Within rev-vdW-DF2, CH2OH_ad on the iridium (211) facet already bearing Cp ligands at a surface density of 1.6 nm⁻² (A = 1.82 nm²) is found to have a nearest surface Ir distance from adsorbate C of 2.07 Å, a nearest surface Ir distance from adsorbate O of 2.25 Å, a carbon–hydrogen bond length in the adsorbate of 1.10 Å, a carbon–oxygen bond length in the adsorbate of 1.48 Å and an oxygen–hydrogen bond length in the adsorbate of 0.99 Å.